Computed values

Calculations on the reaction Si2H6* → 2 SiH3* on Ni/Si-terminated NiSi(111) precovered with 1.9 (EtCp) per nm² (A = 1.54 nm²) with r2SCAN+rVV10//rev-vdW-DF2 (remark: not checked against measurements) yield a ΔE<sub>rxn</sub> (species adsorbed separately) of -1.58 eV.

With harmonic transition-state theory on rev-vdW-DF2, we obtain for Si<sub>2</sub>H<sub>6</sub>(ad) → 2 SiH<sub>3</sub>(ad) on Si-terminated Mo<sub>3</sub>Si(110), precovered with 7.4 Br per nm² (A = 1.35 nm²) (remark: this method missed its lab check on clean surfaces' barriers; the saddle has no imaginary mode on a rigid slab; the layer rearranges into a higher form than its reference, and a lower one may exist; the saddle is mainly another motion than the bond's breaking) a log₁₀ of the forward rate constant k<sub>f</sub> (s⁻¹) at 200 °C of -24.3, a log₁₀ of the forward rate constant k<sub>f</sub> (s⁻¹) at 300 °C of -18.5, a log₁₀ of the forward rate constant k<sub>f</sub> (s⁻¹) at 400 °C of -14.4 and a log10 of the reactive sticking probability at 300 °C, assuming no blocking by the layer of -31.1.

Calculations on the complex formed by interstitial H and a substitutional In impurity at the Hf site in m-hafnium oxide (most stable geometry for each charge state) with HSEsol (remark: the pair may not be bound; not checked against measurements) yield a charge-state -2 relaxation volume, Fermi level pinned to the valence band edge of 11.2 Å³, a relaxation volume in charge state -2 with the Fermi level at the conduction band minimum of 7.6 Å³, a dE_f/dε_∥ ((001) biaxial strain, tension positive, charge state -2, E<sub>F</sub> = E<sub>VBM</sub>) of -151 meV/% and a formation energy change per unit tensile strain under [100] uniaxial stress, q = -2, E<sub>F</sub> at the valence band maximum of -179 meV/%.

With r2SCAN, we obtain for a Zn atom (bonded to 4 O; to 5 O without the defect; 2.43 Å from the defect) at an O vacancy (charge 0; the missing O was bonded to 3 In and 1 Zn; nearest metals In at 2.0 Å, Zn at 2.4 Å, In at 2.5 Å, In at 2.5 Å and In at 3.0 Å) in a-InGaZnO (In:Ga:Zn = 1:3:6) (remark: not checked against measurements; a learned potential made the glass; it may ionize in a larger cell; with the core hole its sign may differ) an initial-state Zn 1s core-level binding energy shift relative to the Zn average in the defect-free film of 0.51 eV and an initial-state zinc 1s core-electron binding energy minus that of the same atom without the defect of 0.30 eV.